Simulation summary

AlZr (Cmcm), zirconium vacancy defect (Vac_Zr)
functional: PBEsol + dilute-defect thermodynamics with r2SCAN vibrations
remark: the same calculation in r2SCAN missed its lab check on diffusion in compounds
base-10 logarithm of the equilibrium number of defects per lattice site at 400 °C in the stoichiometric compound: -21.2
log10 of the equilibrium defect concentration per lattice site at 400 °C with 0.2 at.% excess Al: -18.3
log10 of the equilibrium defect concentration per lattice site at 400 °C with 0.2 at.% excess Zr: -24.1

bare Ru(0001) slab, (cyclopentadienyl)tris(dimethylamido)hafnium adsorbed on a full inhibitor layer of 1-hexyne (bound by BuCCH → C6H9* + ½ H2; 6.3 per nm²), 1.57 nm² supercell
functional: transition-state theory on optB88-vdW//r2SCAN+rVV10
remark: not checked against measurements; with estimated vibrations
150 °C rate constant for desorption as the intact molecule, as log10(k/s⁻¹): 10.8
250 °C rate constant for desorption as the intact molecule, as log10(k/s⁻¹): 12.4

methylated amorphous SiO2 as a model for SiOCH, with 2.8 Si–CH3 nm⁻² and 1.4 OH nm⁻², inhibitor layer of chlorotrimethylsilane (bound by SiMe3Cl + H* → SiC3H9* + HCl), 1.45 nm² supercell
functional: optB88-vdW//r2SCAN+rVV10
remark: r2SCAN+rVV10 missed its lab check on layers' densities and losses; another form might fill its gaps; one patch of a glass that a learned potential made; the slab may have a lower form; this layer may not form
stepwise reaction energy per added molecule for a coverage increase from 0 to 0.7 molecules/nm²: -0.44 eV
stepwise reaction energy per added molecule for a coverage increase from 0.7 to 1.4 molecules/nm²: 0.81 eV

bare NiAl(110) surface, Si atom (in Cl5Si2; bonded to 2 Cl and Si, and to Ni of the surface) of reacted Si2Cl6 (split into Cl5Si2 (on Ni) and Cl (on Al and Ni)), θ = 1.08 nm⁻²
functional: r2SCAN ΔSCF on r2SCAN+rVV10 geometries
remark: not checked against measurements; other products may be lower
Si 2p3/2 binding energy shift with respect to Si bound to 3 Cl and another Si in gaseous Si2Cl6 (adsorbate-free surface's work function added): -3.37 eV
silicon 2p3/2 binding energy shift excluding final-state relaxation (measured from Si with 3 Cl and one Si as bonded neighbours in Si2Cl6 vapour, aligned to the vacuum level by adding the adsorbate-free work function): -0.85 eV
core-hole relaxation part of the work-function-corrected ΔE_B(Si 2p3/2) w.r.t. Si attached to 3 Cl and Si in gas-phase Si2Cl6 (adsorbate-free surface's φ added): -2.52 eV

In-Ga-Zn oxide (amorphous, 1:3:2 metal atomic ratio), In atom (bonded to 5 O and 1 H; to 5 O without the defect; 2.23 Å from the defect) at an O vacancy holding two H (charge +2; as one H on metal and a hydroxyl; the missing O was bonded to 2 In and 1 Ga; nearest metals Ga at 1.9 Å, In at 2.1 Å, In at 2.2 Å, Ga at 3.2 Å and Ga at 3.2 Å)
functional: HSE06 on r2SCAN geometries
remark: such values missed their lab check, which had only other elements; a learned potential made the glass
nuclear quadrupole interaction constant C_Q(¹¹⁵In): 401 MHz

dissociation of [Cd(OH)(H2O)5]⁺ into [Cd(OH)2(H2O)3], H2O and H⁺ in water
functional: ωB97M-V/C-PCM//B3LYP-D4 with no outer waters and a literature proton hydration energy
remark: the same calculation in ωB97M-V/SMD missed its lab check
pKa value at 25 °C: 9.4

monoclinic HfO2 (P21/c), N on O's site next to N on O's site, charge -1, spin 1/2, on the O site with 4 Hf at a mean 2.20 Å and the O site with 4 Hf at a mean 2.20 Å, about Ci symmetry, nucleus: N with 4 Hf at 2.11 to 2.25 Å, part of the defect and with the most spin, mean of 2 alike
functional: PBEsol on HSE06 geometries
remark: this charge is never the stable one
¹⁴N Fermi contact hyperfine constant: 14.1 MHz
axial part b of the ¹⁴N hyperfine interaction (A∥ = a_iso + 2b): 18.0 MHz
quadrupolar coupling constant C_Q for nitrogen-14: 3.32 MHz
Voronoi spin population of the atom: 0.387 electrons

HF-covered Si(110):H (one H atop each top-layer Si atom, 2.4 adsorbed HF per nm²), reaction HF(g) → HF(surface, split or whole), 1.25 nm² surface cell
functional: HSE06//r2SCAN+rVV10
remark: r2SCAN+rVV10 missed its lab check on metals; a rebuilt layer, which a real surface needn't reach
mean energy change of the reaction on going from zero to this coverage: -0.83 eV
mean reaction energy between 1.6 nm⁻² and this coverage: -0.88 eV

Au (Fm-3m), Bi on Au's site at the coherent twin boundary on (111)
functional: r2SCAN (VASP)
relaxation volume Ω_rel in the bulk-like region distant from the fault: 11.4 Å³

bare NiSi(010), in the setting Pnma, whose b is the shortest axis, F atom (in CF; bonded to C) of reacted CF2 (split into CF (on Ni and Si) and F (on Si)), coverage 0.89 per nm²
functional: r2SCAN+rVV10
remark: the thin slab distorts; the surface is metastable, as it has a lower form; other products may be lower
interatomic distance between bonded F and C atoms: 1.37 Å
height z (z = 0 at the top heavy atom of the adsorbate-free surface): 2.3 Å

fluorinated wurtzite ZnO(10-10), with 11.9 F per nm², ligand transfer F* + TiCl4 → Cl* + TiFCl3, which hands Cl to a top Zn atom (originally bonded to 4 F and 1 O; already with 1 Cl in place of as many F), 1.34 nm² cell
functional: r2SCAN+rVV10
remark: the surface is metastable, as it has a lower form
length of the newly formed Cl-Zn bond in the product: 2.31 Å

amorphous InZnO_x (In/Zn = 1/2), In atom (bonded to 4 O at 2.03 to 2.10 Å), defect-free, melt-quenched sample 2
functional: HSE06 on r2SCAN geometries
remark: such values missed their lab check, which had only other elements; a learned potential made the glass
nuclear quadrupole interaction constant C_Q(¹¹⁵In): -212 MHz

wurtzite AlN (P63mc), Sc on Al's site, neutral, 1e20 defects/cm³
functional: r2SCAN + T-matrix and Boltzmann transport
remark: this method missed its lab check
in-plane (⊥ c) lattice thermal conductivity at 300 K: 205 W/m·K
κ_ph(300 K) along c: 191 W/m·K

monoclinic gallium oxide, antimony incorporated on the gallium sublattice (Sb_Ga), Ga_oct site, charge state +2, n_def = 1 × 10²⁰ cm⁻³, scattering by free carriers not included
functional: r2SCAN + T-matrix and Boltzmann transport
remark: this method missed its lab check on dopants that give free carriers; the longest shear waves are probably too slow
mean inverse phonon lifetime at 1 THz from the defect mass difference alone: 0.048 ns⁻¹

amorphous Si3N4 with 4.3 NH2 and 4.3 NH per 100 Å² of surface, reaction N-H* + WF6 → N-WF5* + HF, 1.16 nm² supercell, gas pressure 10 Pa
functional: transition-state theory on HSE06-D3(BJ)//r2SCAN+rVV10
remark: r2SCAN+rVV10 missed its lab check on sticking probabilities; its edge-sharing tetrahedra may be unusually reactive; one patch of a glass that a learned potential made; the adsorbed molecule has a nearly broken bond; the saddle may be that of another motion; the slab has a lower form
Arrhenius activation energy E_a with the adsorbed state as initial state, T = 250 °C: 0.56 eV
log10 of the forward rate constant from the adsorbed state (s⁻¹) at 250 °C: 10.5

the gas-phase reaction ZrPh(OMe)3 → Zr(OMe)3 + Ph
functional: PBE0-D3(BJ)
remark: not checked against measurements
reaction enthalpy for bond cleavage at 298 K: 328.1 kJ/mol
reaction entropy ΔS_r (298 K, 1 bar): 179 J/(mol K)

gas-phase ion-pair formation e⁻ + SnMe(NH2)3 → SnMe(NH2)2⁺ + NH2⁻ + e⁻
functional: r2SCAN-D4//ωB97X-D3(BJ)
remark: not checked against measurements
thermochemical threshold E_th(0 K): 8.77 eV

the gas-phase dissociation HfCl3(NEtMe)⁺ → HfCl2(NEtMe)⁺ (rearranged) + Cl
functional: ωB97M-V//ωB97X-D3(BJ)
remark: not checked against measurements
dissociation energy at 0 K: 3.32 eV

first transition state in the aqueous cleavage of the Ge-F bond of [GeF5-F]²⁻ by water, 3 further explicit waters, in pure water, dissociative path; at this point: Ge-F breaks
functional: B3LYP-D4/C-PCM
remark: continuum solvation is poor at so high a charge
distance between the central Ge and the leaving F: 3.258 Å
imaginary-mode frequency ν_i (magnitude): 68 cm⁻¹

In-Ga-Zn oxide (amorphous, 1:1:4 metal atomic ratio), O atom (bonded to 1 Ga and 3 Zn; 3.99 Å from the defect) at an O vacancy (charge 0; the missing O was bonded to 4 Zn; nearest metals Zn at 1.7 Å, Zn at 1.8 Å, Zn at 2.0 Å, Zn at 2.1 Å and Zn at 2.8 Å)
functional: r2SCAN
remark: not checked against measurements; a learned potential made the glass; with the core hole its sign may differ
initial-state contribution to the O 1s binding energy shift from the average over O atoms in the defect-free film: 0.69 eV
O 1s binding energy shift in the initial-state approximation, relative to the same atom without the defect: 0.04 eV

Mg-doped, O-deficient anatase TiO2 (1 Mg_Ti + 1 V_O in 16 f.u.), most stable configuration found, fully relaxed, Pm symmetry, ideal anatase axes, a ≤ b
functional: r2SCAN+rVV10
remark: not checked against measurements
cell length a: 3.765 Å
length of lattice vector b: 3.794 Å
c lattice parameter: 9.660 Å
formula unit volume V_fu: 34.50 Å³
max(abs(α − 90°), abs(β − 90°), abs(γ − 90°)): 0.3 deg

the reaction CHNH* → CNH* + H* on Si-terminated TaSi2(10-12)
functional: rev-vdW-DF2
remark: this method missed its lab check; the surface itself rearranges
activation energy from the adsorbed reactant: 1.14 eV

alpha-alumina, bromine incorporated on the oxygen sublattice (Br_O), charge +1, atom: O with 4 Al at 1.75 to 2.07 Å, 3.9 Å from the defect
functional: r2SCAN
O Bader charge q (ground state): -1.67 e
O Bader charge variation ΔQ with respect to the perfect lattice: 0.00 e

amorphous InZnO_x (In/Zn = 2/1), O atom (neighbours Zn at 1.95 Å (which has 4 O), In at 2.15 Å (6 O), In at 2.22 Å (4 O), In at 2.23 Å (6 O); 3.39 Å from the defect) at an O vacancy (charge +1; the missing O was bonded to 4 In; nearest metals In at 2.0 Å, In at 2.3 Å, In at 2.4 Å, In at 2.8 Å and Zn at 3.7 Å)
functional: HSE06 on r2SCAN geometries
remark: not checked against measurements; a learned potential made the glass; the structure isn't a minimum in HSE06; it may ionize in a larger cell; this form is never the stable one in HSE06
¹⁷O isotropic hfcc: -31.7 MHz
¹⁷O hyperfine coupling A_xx (smallest-magnitude principal value): -24.1 MHz
¹⁷O HFC tensor principal value of intermediate magnitude: -24.2 MHz
principal ¹⁷O hyperfine coupling constant of largest magnitude: -46.9 MHz